- interstitial H near the monoclinic HfO2(001)/amorphous SiO2 interface, distance to interface 1 = 0.9 Å, in a-SiO2, CN(O) = 1 at q = +1, CN(Si) = 1 at q = -1: HISS (remark: one site in one model; the same calculation in HSE06 missed its lab check) transition level above valence band of monoclinic HfO2 (+1/-1) 5.02 eV